At the r2SCAN+rVV10 level, W2CrSe4Te2 (P3m1) (under biaxial strain of +1.5% in the (0001) plane) shows a lattice constant a of 3.402 angstrom, a c-axis lattice parameter of 20.66 angstrom, a theoretical density of 7.947 g cm⁻³, a mean nearest-neighbour (NN) spacing of 2.571 angstrom, a min. Cr–1NN distance of 2.604 angstrom and a longest center-to-vertex distance in the Cr coordination polyhedron of 2.604 angstrom.